{"compound": "Mg1 O8 Sc4 Zn1", "space_group": "R3m", "method": "DFT (PBEsol)", "average volume per atom [Å^3/atom]": 11.7}
{"compound": "InGa5As6", "space_group": "P3m1", "method": "DFT (PBEsol)", "average volume per atom [Å^3/atom]": 23.6}